RPBE + harmonic transition-state theory on rescaled rev-vdW-DF2 geometries and vibrations gives inward oxygen diffusion at Mo3Si(110) (Si-terminated) (O coverage 1.5 atoms/nm², from the most stable surface site to the most stable subsurface site up to 2.15 Å deep) (remark: not checked against measurements) a log10 of the rate constant in s⁻¹ (200 °C) of -20.1, a log10 of the rate constant in s⁻¹ (300 °C) of -14.4 and a log10 of the rate constant in s⁻¹ (400 °C) of -10.3.
ωB97M-V//ωB97X-D3(BJ) predicts that the gas-phase dissociation BCl2(NHMe) → BCl(NHMe) + Cl (remark: not checked against measurements) has a bond dissociation energy at 0 K of 5.28 eV.
PBEsol ΔSCF on HSE06 geometries gives an O atom (bonded to 2 Si at 1.61 to 1.67 Å with an angle of 122°; 1.9 Å into the amorphous SiO2 from the interface) in a stack of amorphous SiO2 on rutile SnO2(101) (remark: atoms' shifts narrowly missed their lab check; one small model of the interface; includes this model's interface dipole) a core-level O 1s binding-energy shift (relative to the mean line inside the rutile SnO2) of 0.25 eV, an initial-state part of the O 1s shift (relative to the mean line inside the rutile SnO2) of -1.18 eV and a final-state (screening) part of the O 1s shift (relative to the mean line inside the rutile SnO2) of 1.43 eV.
r²SCAN+rVV10 gives perovskite-type BaSnO3 (coherently strained (001) film, biaxial ε_∥ = -3%, I4/mcm symmetry, referred to pseudocubic axes with b ≥ a) (remark: this method missed its lab check; r2SCAN+rVV10 missed a lab check of how strain shifts anatase's soft mode) a soft-mode frequency along a of 149 cm-1, a soft-mode frequency along b of 149 cm-1, a soft-mode frequency along c of 221 cm-1, a soft-mode share of the ionic permittivity along a of 0.23, a soft-mode share of the ionic permittivity along b of 0.23 and a soft-mode share of the ionic permittivity along c of 0.84.
LAK on r²SCAN geometries predicts that the P6₃mc phase of GaN with 2.08% of its nitrogen atoms replaced by oxygen (9.2×10²⁰ cm⁻³) (periodic neutral impurities, r2SCAN lattice of the undoped host, spin-orbit coupling neglected) (remark: not checked against measurements) has a calculated band gap of the undoped host of 2.700 eV.
BEEF-vdW on rev-vdW-DF2 geometries gives an ordered monolayer of the alkyne C8H6 (R-C≡CH → RCC* + ½ H2, R = phenyl) on clean copper (111) surface (2-molecule cell, 5.21 molecules/nm²) (remark: not checked against measurements) a reaction energy per molecule (from the uncoated surface and the gas, negative if favourable) of -0.39 eV and a work function of the uncoated surface of 4.99 eV.
transition-state theory on r²SCAN+rVV10 predicts that the reaction Si-H* + HfCp(OMe)3 → Si-OMe* + HfH(C5H5)(OMe)2 (HfCp(OMe)3 = (cyclopentadienyl)trimethoxohafnium) on 2×1-reconstructed Si(100) with both atoms of each dimer terminated by one H apiece (1.18 nm² supercell, gas pressure 10 Pa) (remark: this method missed its lab check on sticking probabilities; the saddle covers only part of the step) has a log10 of the net rate per site in s⁻¹, ignoring competing reactions (150 °C) of -6.6, a log10 of the net rate per site in s⁻¹, ignoring competing reactions (250 °C) of -6.1, a log10 of the net rate per site in s⁻¹, ignoring competing reactions (350 °C) of -5.8 and a log10 of the net rate per site in s⁻¹, ignoring competing reactions (450 °C) of -5.5.
r²SCAN with semicore states gives an O atom (bonded to 3 Ga at 1.83 to 1.91 Å) in amorphous Ga2O3 (defect-free, quenched sample 4) (remark: such values missed their lab check; a learned potential made the glass) a quadrupole coupling C_Q of ¹⁷O of 5.26 MHz.
LAK on r²SCAN geometries predicts that a Zn atom (bonded to 4 O at 1.88 to 2.07 Å) in amorphous In-Ga-Zn oxide (In:Ga:Zn = 1:3:2) (defect-free, quenched sample 1) (remark: such values missed their lab check; a learned potential made the glass) has a quadrupole coupling C_Q of ⁶⁷Zn of -22.6 MHz.
HSE06 on r²SCAN geometries gives an O atom (bonded to 3 Ga; 2.92 Å from the defect) at an O vacancy (charge 0; the missing O was bonded to 3 Ga; nearest metals Ga at 1.6 Å, Ga at 1.8 Å, Ga at 2.4 Å, Zn at 2.7 Å and Ga at 3.5 Å) in non-crystalline In–Ga–Zn oxide with [In]:[Ga]:[Zn] = 1:2:1 (remark: such values missed their lab check; a learned potential made the glass) a quadrupole coupling C_Q of ¹⁷O of 5.49 MHz.
transition-state theory on r²SCAN+rVV10 predicts that the etch step CH2F2(g) → CH2F (on 1 O and 1 Ti) + F (on 1 Ti) (CH2F2 breaking its C-F bond) on clean rutile TiO2(110) surface (lateral cell area of 1.15 nm²) (remark: not checked against measurements; sensitive to the slab's thickness) has a log10 of the rate of crossing the barrier in s⁻¹ (from the gas at 1 Torr, per free site, 250 °C) of -6.0, a log10 of the rate of crossing the barrier in s⁻¹ (from the gas at 1 Torr, per free site, 600 °C) of -2.9, a log10 of the rate constant of crossing the barrier in s⁻¹ (from the adsorbed state, 25 °C) of -12.7, a log10 of the rate constant of crossing the barrier in s⁻¹ (from the adsorbed state, 250 °C) of -1.8 and a log10 of the rate constant of crossing the barrier in s⁻¹ (from the adsorbed state, 600 °C) of 4.1.
rev-vdW-DF2//PBE0-D3(BJ) gives the gas-phase reaction Al(C2H5)2(dmap) → Al(CH3N(CH3)CHCH(CH3)O)(C2H5) + C2H6 (dmap: 1-dimethylamino-2-propoxide) (remark: not checked against measurements) a reaction enthalpy at 298 K of 141.6 kJ/mol.